Task: estimate the HISS result for an N vacancy near the SiO₂/Si₃N₄ interface (4.6 Å from interface 1 in a-Si₃N₄, coordinated by 3 Si) (remark: one site in one model; shallow levels aren't counted).
Answer: equilibrium trap charge state with EF at Ev of a-Si₃N₄ 2 e and most stable charge state when EF lies at the CBM of a-Si₃N₄ -3 e